Simulation summary

According to DFT-PBEsol, InBi(112̄0) surface (space group P6̄m2) (8.6 Å thick layer) has a work function φ of 4.11 eV.

At the DFT-r2SCAN level, Sc₂Pt₄Zn₃ (space group C2/m) shows a lattice parameter along the a axis of 8.593 Å, a length of lattice vector b of 4.100 Å, a c-axis lattice parameter of 8.280 Å, a D_calc of 12.62 g/cm^3, a mean nearest-neighbour distance of 2.666 Å and a β (conventional cell) of 105.9 °.

Measurements on undoped ZrO2 (tetragonal, P42/nmc) find a band gap of 5.8 eV. According to DFT-HSE06, the point defect Te_Zr in ZrO₂ (space group P4₂/nmc) (on 1 of 8 sublattice sites) has a calculated largest energy gap near the Fermi level of 4.427 eV and a calculated energy of the lowest unoccupied state relative to the highest occupied state of 4.427 eV.

According to OFR2, YCo₄Sn₆(001) surface (space group I4̄2m) (9.3 Å thick layer) has a mean density of states in a window of roughly ±0.2 eV centred on EF of 0.678 states/eV per atom.

At the MS1 level, the (110) surface of BiO2 (space group C2/c) (15.4 Å film) (remark: doubtful: it includes the strain energy of another functional's geometry) shows a γ_surf of 0.84 J/m².

According to MACE-MPA-0 (machine-learned potential), the point defect S_Te (next to 2 Cd and 2 Mg) in ordered Mg₀.₂₅Cd₀.₇₅Te (space group Amm2) (on 1 of 16 sublattice sites) has a substitution energy E_sub of -0.46 eV.

At the DFT-r2SCAN level, a neutral Lu vacancy in Lu2TiO5 (space group C2/c) (32-atom cell) shows a calculated largest energy gap near the Fermi level of 2.088 eV and a calculated energy of the lowest unoccupied state relative to the highest occupied state of 0.461 eV.

According to SCAN+rVV10, the (110) surface of Pd4CuAl3 (space group P4/mmm) (10.7 Å film) has a calculated band gap Eg of 0.00 eV.

At the r²SCAN+D3(BJ) level, ordered Al₀.₇₅Ga₀.₂₅GeSe (space group Pm) shows a formation energy of -0.54 eV atom⁻¹.

According to v2-sregTM, ZrCd (space group P4/nmm) has a mean density of states in a window of roughly ±0.2 eV centred on EF of 0.726 states/eV per atom and an average Fermi velocity of 3.862 10⁵ m/s.

According to DFT-HSE06, the (110) surface of BaTiV2O8 (space group C2/m) (4.7 Å film) has a conduction band minimum below the vacuum level of 4.55 eV.

According to DFT-HSE06, the (010) surface of Co2Hf3Ge4 (space group C2/m) (7.9 Å film) (remark: doubtful) has a work function φ of 4.36 eV.

According to DFT-PBEsol, the point defect Sc_Ti (11-fold site) in Ti₂Si₃ (space group Fmmm) (on 1 of 12 sublattice sites) has a mean density of states in a window of roughly ±0.4 eV centred on EF of 0.367 states/eV per atom.

At the DFT-r2SCAN level, ZrIrSi(100) surface (space group Pnma) (6.5 Å thick layer) shows a mean density of states in a window of roughly ±0.2 eV centred on EF of 0.720 states/eV per atom.

At the BEEF-vdW level, Ga₂AlBAs₄(112̄0) surface (space group R3m) (3.9 Å thick layer) (remark: doubtful: it includes the strain energy of another functional's geometry) shows a γ_surf of 0.42 J/m².

At the DFT-HSE06 level, Rb₃AuSn₄ (space group Pmmn) shows a calculated largest energy gap near the Fermi level of 0.975 eV and a calculated energy of the lowest unoccupied state relative to the highest occupied state of 0.975 eV.